Compound	Symmetry	Theory	Crystallographic density Dx [g/cm^3]	Energy above the lowest-energy combination of other phases [meV atom⁻¹]	Cohesive energy [eV/atom]
AgAlP2Se6	C2	r2SCAN+rVV10	4.73	-42	3.40